BaPdZn3 [Pm-3m], P = 4 GPa by GGA-PBEsol → calculated band gap 0.00 eV
TiMo2TaS8 [P-6m2], +1.6% axial strain along [1-100] at fixed cross-section by GFN1-xTB (tight binding) (remark: doubtful: it relaxed to a cell whose proportions differ from the given one's by over 8%) → density of states within about 0.4 eV of the Fermi level 0.469 states/eV per atom, energy relative to the unstrained cell 1.996 meV/atom, uniaxial stress, positive in tension 2.177 GPa